{"compound": "hexagonal 4H-SiC(112̄0), initially bare, with F adsorbed at 18.6 per nm²", "system": "removal of one surface atom as SiF3(g), 1.07 nm² surface cell", "method": "HSE06//r²SCAN+rVV10", "remark": "not checked against measurements; a rebuilt layer, which a real surface needn't reach; an upper bound", "energy of removal at the most favourable site found, using surface ligands where any are needed [eV]": 3.08}
{"compound": "α-quartz SiO2(10-10) with 7.6 vicinal silanols per nm², after replacing 7.6 OH per nm² by Cl", "system": "removal of one surface atom as SiCl4(g), 1.31 nm² surface cell", "method": "RPBE//r²SCAN+rVV10", "remark": "not checked against measurements; an upper bound", "energy of removal at the most favourable site found, using surface ligands where any are needed [eV]": 1.46}
{"compound": "S adsorbed on clean Ge(100)-p(2×2) with tilted dimers, 6.3 atoms/nm²", "system": "removal of one surface atom as GeS(g), 1.28 nm² surface cell", "method": "r²SCAN+rVV10", "remark": "not checked against measurements; a rebuilt layer, which a real surface needn't reach; an upper bound", "energy of removal at the most favourable site found, using surface ligands where any are needed [eV]": 2.59}
{"compound": "rearranged form of hydroxylated hexagonal La2O3(0001), with OH, after adsorbing 5.0 HCl per nm²", "system": "removal of one surface atom as LaCl3(g), 1.20 nm² cell", "method": "rev-vdW-DF2//r²SCAN+rVV10", "remark": "not checked against measurements; a rebuilt layer, which a real surface needn't reach; an upper bound", "energy of removal at the most favourable site found, using surface ligands where any are needed [eV]": 6.00}
{"compound": "surface-fluorinated α-Al₂O₃(0001) having 15.3 bridge-bonded F/nm² and then taking up 4.4 HF/nm²", "system": "removal of one surface atom as AlF3(g), 1.37 nm² surface cell", "method": "HSE06//r²SCAN+rVV10", "remark": "not checked against measurements; a rebuilt layer, which a real surface needn't reach; an upper bound", "energy of removal at the most favourable site found, using surface ligands where any are needed [eV]": 2.58}
{"compound": "initially clean Si(111)-(2×2) adatom–rest-atom surface after adsorption of 15.6 Br atoms per nm²", "system": "removal of one surface atom as SiBr2(g), 1.53 nm² surface cell", "method": "RPBE//r²SCAN+rVV10", "remark": "not checked against measurements; a rebuilt layer, which a real surface needn't reach; an upper bound", "energy of removal at the most favourable site found, using surface ligands where any are needed [eV]": 0.94}
{"compound": "Ir(111) surface carrying 11.8 adsorbed oxygen atoms per nm², with no termination before adsorption", "system": "removal of one surface atom as IrO3(g), 0.76 nm² surface cell", "method": "RPBE//r²SCAN+rVV10", "remark": "not checked against measurements; a rebuilt layer, which a real surface needn't reach; an upper bound", "energy of removal at the most favourable site found, using surface ligands where any are needed [eV]": 1.41}
{"compound": "AlN(0001) with every outermost Al singly capped (OH:H₂O = 3:1), after adsorptive uptake of 1.0 HF nm⁻²", "system": "removal of one surface atom as NH3(g), 1.00 nm² surface cell", "method": "HSE06//r²SCAN+rVV10", "remark": "not checked against measurements; a rebuilt layer, which a real surface needn't reach; an upper bound; the polar slab has an unscreened field; the starting surface has a lower form", "energy of removal at the most favourable site found, using surface ligands where any are needed [eV]": 0.96}
{"compound": "H-covered GaAs(110) at a coverage of 4.4 H atoms/nm², starting from the clean surface", "system": "removal of one surface atom as AsH3(g), 1.35 nm² surface cell", "method": "rev-vdW-DF2//r²SCAN+rVV10", "remark": "not checked against measurements; an upper bound", "energy of removal at the most favourable site found, using surface ligands where any are needed [eV]": 2.04}
{"compound": "Rh(100) surface carrying 13.9 adsorbed fluorine atoms per nm², with no termination before adsorption", "system": "removal of one surface atom as Rh(g), 1.15 nm² surface cell", "method": "r²SCAN+rVV10", "remark": "not checked against measurements; an upper bound", "energy of removal at the most favourable site found, using surface ligands where any are needed [eV]": 6.31}
{"compound": "hydroxylated tetragonal SrTiO₃(001) surface with SrO termination in reconstructed form, carrying OH that bridge two Sr and lattice OH, after 3.3 HCl per nm² have adsorbed", "system": "removal of one surface atom as H2O(g), 1.21 nm² surface cell", "method": "r²SCAN+rVV10", "remark": "not checked against measurements; a rebuilt layer, which a real surface needn't reach; an upper bound", "energy of removal at the most favourable site found, using surface ligands where any are needed [eV]": 0.87}
{"compound": "Si0.5Ge0.5(100)-(2×1), with one H on each dimer atom, after adsorbing 3.3 HCl per nm²", "system": "removal of one surface atom as GeCl4(g), 1.23 nm² cell", "method": "RPBE//r²SCAN+rVV10", "remark": "not checked against measurements; a rebuilt layer, which a real surface needn't reach; an upper bound; one random arrangement of the alloy", "energy of removal at the most favourable site found, using surface ligands where any are needed [eV]": 2.81}
{"compound": "diamond(100)-(2×1), with one H on each dimer atom, after replacing 11.9 H per nm² by F", "system": "removal of one surface atom as CF(g), 1.01 nm² surface cell", "method": "r²SCAN+rVV10", "remark": "not checked against measurements; an upper bound", "energy of removal at the most favourable site found, using surface ligands where any are needed [eV]": 8.79}
{"compound": "GaN(10-10), with one F on each top Ga and one H on each top N, after adsorbing 4.1 HF per nm²", "system": "removal of one surface atom as NH3(g), 0.99 nm² cell", "method": "rev-vdW-DF2//r²SCAN+rVV10", "remark": "not checked against measurements; a rebuilt layer, which a real surface needn't reach; an upper bound", "energy of removal at the most favourable site found, using surface ligands where any are needed [eV]": 3.45}
{"compound": "hydroxylated monoclinic ZrO₂(001), with 7.5 bridging OH per nm², after replacing 5.6 OH per nm² by F", "system": "removal of one surface atom as ZrF4(g), 1.07 nm² surface cell", "method": "RPBE//r²SCAN+rVV10", "remark": "not checked against measurements; an upper bound", "energy of removal at the most favourable site found, using surface ligands where any are needed [eV]": 2.50}
{"compound": "initially bare Ru(10-10), after adsorbing 6.5 Br per nm²", "system": "removal of one surface atom as RuBr3(g), 0.92 nm² cell", "method": "r²SCAN+rVV10", "remark": "not checked against measurements; an upper bound; its electronic state is in doubt; r2SCAN+rVV10's magnetism here may be an artefact", "energy of removal at the most favourable site found, using surface ligands where any are needed [eV]": 8.62}